According to transition-state theory on optB88-vdW//r2SCAN+rVV10, tetrakis(dimethylamido)hafnium adsorbed on a full inhibitor layer of aniline (bound by aniline → C6H6N* + ½ H2; 3.0 per nm²), less one molecule per cell, on bare Rh(111) slab (10 Pa gas pressure, 0.99 nm² cell) (remark: not checked against measurements; its electronic state is in doubt; r2SCAN+rVV10's magnetism here may be an artefact; with estimated vibrations) has a common logarithm of the fraction of sites occupied by the intact molecule at equilibrium at 250 °C, disregarding reactions of -4.8.
At the transition-state theory on r2SCAN+rVV10 level, RuO4 adsorbed on a full inhibitor layer of benzaldehyde (bound by benzaldehyde → benzaldehyde*; 2.2 per nm²) on pristine (100) surface of TiN (10 Pa gas pressure, 1.78 nm² cell) (remark: not checked against measurements; with estimated vibrations) shows a common logarithm of the fraction of sites occupied by the intact molecule at equilibrium at 250 °C, disregarding reactions of 0.0.
At the transition-state theory on rev-vdW-DF2//r2SCAN+rVV10 level, tetrakis(dimethylamido)hafnium adsorbed on a full inhibitor layer of (dimethylamino)dimethyl(octyl)silane (bound by SiMe2(nOct)(NMe2) → SiC11H26N* + CH3*; 1.3 per nm²), less one molecule per cell, on bare W(110) (1.48 nm² cell, gas at 10 Pa) (remark: not checked against measurements; with estimated vibrations) shows a common logarithm of the fraction of sites occupied by the intact molecule at equilibrium at 250 °C, disregarding reactions of -6.5.
At the transition-state theory on optB88-vdW//r2SCAN+rVV10 level, MoO2Cl2 adsorbed on chlorinated m-HfO$_2$(-111) (2.3 terminal Cl/nm², 6.9 bridging Cl/nm²) (10 Pa gas pressure, 1.31 nm² cell) (remark: not checked against measurements; includes the strain of a crowded layer) shows a common logarithm of the fraction of sites occupied by the intact molecule at equilibrium at 250 °C, disregarding reactions of -8.3.
According to transition-state theory on HSE06-D3(BJ)//r2SCAN+rVV10, MoOCl4 adsorbed on rutile SnO$_2$(110) terminated by 4.7 terminal and 4.7 bridging OH groups per nm² (10 Pa gas pressure, 1.29 nm² cell) (remark: not checked against measurements; a lower, reacted state exists; includes a surface proton's move; sensitive to the slab's thickness) has a common logarithm of the fraction of sites occupied by the intact molecule at equilibrium at 250 °C, disregarding reactions of -0.1.
At the transition-state theory on optB88-vdW//r2SCAN+rVV10 level, bis(ethylcyclopentadienyl)ruthenium adsorbed on a full inhibitor layer of benzoic acid (bound by PhCOOH → C7H5O2* + ½ H2; 1.9 per nm²) on bare Ru(0001) slab (10 Pa gas pressure, 1.57 nm² cell) (remark: not checked against measurements; with estimated vibrations) shows a common logarithm of the fraction of sites occupied by the intact molecule at equilibrium at 250 °C, disregarding reactions of -4.4.
At the transition-state theory on optB88-vdW//r2SCAN+rVV10 level, SiH3(NSi2H6) adsorbed on a full inhibitor layer of aniline (bound by aniline → C6H6N* + ½ H2; 5.4 per nm²) on bare Cu(111) slab (10 Pa gas pressure, 1.48 nm² cell) (remark: not checked against measurements; with estimated vibrations) shows a common logarithm of the fraction of sites occupied by the intact molecule at equilibrium at 250 °C, disregarding reactions of -8.0.
At the transition-state theory on optB88-vdW//r2SCAN+rVV10 level, H2 adsorbed on copper native-oxide model Cu$_2$O(100) (5.6 bridging OH nm⁻²) with the O-MoOF$_3$* formed by O-H* + MoOF$_4$ → O-MoOF$_3$* + HF (10 Pa gas pressure, 1.43 nm² cell) (remark: not checked against measurements; the precursor's own reaction is doubtful) shows a common logarithm of the fraction of sites occupied by the intact molecule at equilibrium at 250 °C, disregarding reactions of -7.4.
According to transition-state theory on rev-vdW-DF2//r2SCAN+rVV10, (1,3-cyclohexadiene)(methylcyclopentadienyl)iridium adsorbed on amorphous Si3N4 with 4.3 NH2 and 4.3 NH per nm² (1.16 nm² cell, gas at 10 Pa) (remark: not checked against measurements; one patch of a glass that a learned potential made; the slab has a lower form) has a common logarithm of the fraction of sites occupied by the intact molecule at equilibrium at 250 °C, disregarding reactions of -7.3.
According to transition-state theory on rev-vdW-DF2//r2SCAN+rVV10, dicarbonyl(methylcyclopentadienyl)(nitrosyl)molybdenum adsorbed on a full inhibitor layer of bis(dimethylamino)dimethylsilane (bound by SiMe2(NMe2)2 + H* → SiC4H12N* + C2H7N; 2.1 per nm²) on a-SiO$_2$ slab with 4.1 surface OH per nm² (10 Pa gas pressure, 1.45 nm² cell) (remark: not checked against measurements; one patch of a glass that a learned potential made; the slab has a lower form; with estimated vibrations) has a common logarithm of the fraction of sites occupied by the intact molecule at equilibrium at 250 °C, disregarding reactions of -7.9.
According to transition-state theory on r2SCAN+rVV10, MoO2Cl2 adsorbed on Si$_{0.5}$Ge$_{0.5}$(100)(2×1) at 1 ML H coverage (one H on each dimer atom) (10 Pa gas pressure, 1.22 nm² cell) (remark: not checked against measurements; one random arrangement of the alloy) has a common logarithm of the fraction of sites occupied by the intact molecule at equilibrium at 250 °C, disregarding reactions of -8.9.
At the transition-state theory on optB88-vdW//r2SCAN+rVV10 level, MoO2Cl2 adsorbed on a full inhibitor layer of (dimethylamino)trimethylsilane (bound by SiMe3(NMe2) → SiC5H14N* + H*; 2.7 per nm²) on bare CoSi2(111), ending in a Si-Co-Si trilayer (1.10 nm² cell, gas at 10 Pa) (remark: not checked against measurements; it binds more strongly between the inhibitors; rates may be too high at low temperature; with estimated vibrations) shows a common logarithm of the fraction of sites occupied by the intact molecule at equilibrium at 400 °C, disregarding reactions of -8.4.
At the transition-state theory on HSE06-D3(BJ)//r2SCAN+rVV10 level, bis(ethylcyclopentadienyl)ruthenium adsorbed on a full inhibitor layer of 3-hexyne (bound by hexyne + H* → C6H11*; 2.8 per nm²), less one molecule per cell, on wurtzite CoO(0001) with 5.7 bridging OH per nm² (a model of cobalt's native oxide) (1.40 nm² cell, gas at 10 Pa) (remark: not checked against measurements; with estimated vibrations) shows a common logarithm of the fraction of sites occupied by the intact molecule at equilibrium at 250 °C, disregarding reactions of -6.3.
According to transition-state theory on optB88-vdW//r2SCAN+rVV10, HfCl4 adsorbed on a full inhibitor layer of ethanol (bound by EtOH + OH* → C2H5O* + H2O; 3.4 per nm²) on model native oxide of Mo: a-MoO$_3$, 4.1 OH nm⁻² (10 Pa gas pressure, 1.46 nm² cell) (remark: not checked against measurements; one patch of a glass that a learned potential made; with estimated vibrations) has a common logarithm of the fraction of sites occupied by the intact molecule at equilibrium at 250 °C, disregarding reactions of 0.0.
At the transition-state theory on optB88-vdW//r2SCAN+rVV10 level, (2,4-dimethylpentadienyl)(ethylcyclopentadienyl)ruthenium adsorbed on bare TaN(100) (cubic, distorted) (10 Pa gas pressure, 1.54 nm² cell) (remark: not checked against measurements; crowded by its periodic images; its electronic state is in doubt; the adsorbed molecule has a nearly broken bond; the ideal slab's distortion is peculiar to this cell) shows a common logarithm of the fraction of sites occupied by the intact molecule at equilibrium at 250 °C, disregarding reactions of 0.0.
According to transition-state theory on r2SCAN+rVV10, (1,3-cyclohexadiene)(p-cymene)ruthenium adsorbed on a-Ta$_2$O$_5$ slab with 4.7 surface OH per nm² (10 Pa gas pressure, 1.27 nm² cell) (remark: not checked against measurements; one patch of a glass that a learned potential made; the slab has a lower form) has a common logarithm of the fraction of sites occupied by the intact molecule at equilibrium at 250 °C, disregarding reactions of -1.7.